Crystal	Symmetry	System	Functional	Remark	Core-level Te 3d binding-energy shift (relative to Te on Si's site at charge +2) [eV]
diamond cubic Si	Fd-3m	Se on Si's site next to Te on Si's site, charge 0, atom: Te with 3 Si at 2.57 Å and 1 Se at 3.26 Å, part of the defect	PBEsol ΔSCF on r2SCAN geometries	such values missed their lab check, which had only other elements; one k-point can split like atoms by about 0.3 eV; less sure, as charge may have moved towards the hole	-1.48